Calculated properties

Compound & Symmetry & Case & Theory & Result & lab value \\
\hline
LuCuSb$_2$ & P4/nmm, tetragonal & - & r2SCAN meta-GGA & bulk modulus 78 GPa & - \\
Rb$_2$Mn$_8$Se$_9$ & C2/m, monoclinic & - & GGA-PBE & volume 30.6 Å³/atom & - \\
SiH$_2$Se & P2$_1$/c, monoclinic & - & r2SCAN+D4 & energy of formation -0.19 eV/atom & - \\
Mn$_2$O$_4$H & P2/m, monoclinic & - & r2SCAN+U & net moment 0.00 μB/atom & - \\
Al$_2$V$_3$Mo$_7$O$_{18}$ & P1, triclinic & - & r2SCAN+U & volume 10.9 Å³/atom & - \\
Gd$_6$PdGa$_2$ & Immm, orthorhombic & - & r2SCAN meta-GGA & density 8.07 g/cm³; energy above competing phases 46 meV/atom; cohesive energy 4.25 eV/atom; states at Fermi level 0.61 per eV per atom & - \\
SrNi$_5$Ga$_3$ & Cmcm, orthorhombic & - & r2SCAN meta-GGA & density 7.19 g/cm³; energy above competing phases 41 meV/atom; cohesive energy 4.06 eV/atom; states at Fermi level 0.46 per eV per atom & - \\
Na$_3$MnCr$_3$O$_8$ & R$\bar{3}$m, rhombohedral & - & r2SCAN+U & spin polarisation of a current along its best direction 0.0 %; largest altermagnetic splitting 0.00 eV; mean altermagnetic splitting 0.000 eV & - \\
Cd5Ni2O8 & Immm & - & r2SCAN meta-GGA & density 7.14 g/cm³; energy above competing phases 64 meV/atom; cohesive energy 3.63 eV/atom & - \\
Al$_3$RhO$_6$ & C2, monoclinic & - & r2SCAN+rVV10 & volume 9.0 Å³/atom & - \\
CoPd3Sn4 & Pm & no spin & r2SCAN meta-GGA & energy of formation -0.32 eV/atom & - \\
Cs5GdSe4 & Pmmn, No. 59 & - & GGA-PBE & density 3.68 g/cm³; energy above competing phases 25 meV/atom; cohesive energy 3.10 eV/atom & - \\
UB6 & Pm-3m & - & GGA-PBE & density 7.48 g/cm³; energy above competing phases 109 meV/atom; cohesive energy 6.54 eV/atom; states at Fermi level 0.38 per eV per atom & - \\
ZnSO4 & C2221 & - & GGA-PBE & density 2.90 g/cm³; energy above competing phases 5 meV/atom; cohesive energy 4.18 eV/atom & ZnSO4 (Pnma): density 3.8 g/cm³, cohesive energy 2389 kJ/mol (atomisation enthalpy at 298 K) \\
Tl$_2$CaThTe$_4$ & I$\bar{4}$2m, tetragonal & - & HSE06 hybrid DFT & calculated least direct gap 1.10 eV & - \\
BaFeI$_4$ & P2$_1$/m, monoclinic & - & r2SCAN meta-GGA & volume 43.9 Å³/atom & - \\
LuPt$_2$In & Imm2, orthorhombic & - & r2SCAN meta-GGA & shear modulus 23 GPa; Young's modulus 65 GPa & - \\
NbW8Cr & R3m & - & r2SCAN meta-GGA & volume 15.7 Å³/atom & - \\
NiBe$_9$ & R3m, rhombohedral & - & r2SCAN meta-GGA & bulk modulus 136 GPa & - \\
CdGaAlTe$_4$ & I$\bar{4}$, tetragonal & - & r2SCAN meta-GGA & density 5.17 g/cm³; energy above competing phases 2 meV/atom; cohesive energy 2.90 eV/atom & - \\
Rb$_2$SnTe$_5$ & I4/mcm, tetragonal & - & r2SCAN meta-GGA & volume 38.1 Å³/atom & - \\
BiCoO$_4$ & Imma, orthorhombic & - & r2SCAN+U & density 6.94 g/cm³; energy above competing phases 147 meV/atom & - \\
Gd$_2$CuO$_4$ & I4/mmm, tetragonal & - & r2SCAN meta-GGA & calculated band gap 0.31 eV & optical gap 1.36 eV \\
CeFeAu$_6$ & Fm$\bar{3}$m, cubic & - & GGA-PBE & energy of formation -0.05 eV/atom & - \\
LiBeAs & F-43m & - & HSE06 hybrid DFT & energy of formation -0.50 eV/atom & - \\
Sr$_2$TiSiO$_6$ & Fm$\bar{3}$m, cubic & - & HSE06 hybrid DFT & net moment 0.00 μB/atom & - \\
Gd3Bi & Pm-3m & - & r2SCAN meta-GGA & density 9.32 g/cm³; cohesive energy 4.11 eV/atom; states at Fermi level 0.81 per eV per atom & - \\
ScZr$_2$Sb & P4$_2$/mmc, tetragonal & - & r2SCAN meta-GGA & volume 22.2 Å³/atom & - \\
TiVO3 & R3c & - & PBE+U & net moment 0.00 μB/atom & - \\
RbInS$_2$ & I4/mcm, tetragonal & - & an optimally tuned hybrid (PBE-based, with a spin-orbit correction) & calculated excess of the least direct gap over the band gap, by the optimally tuned hybrid 0.00 eV & - \\
Ba$_2$BiInSe$_5$ & Cmc2$_1$, orthorhombic & - & r2SCAN+rVV10 & net moment 0.00 μB/atom & - \\
Zr$_2$InN & P6$_3$/mmc, hexagonal & - & r2SCAN meta-GGA & net moment 0.00 μB/atom & - \\